Calculated properties

ordered Mg0.25Cd0.75Te (P-4m2, tetragonal) | HSE06 | volume 35 Å³/atom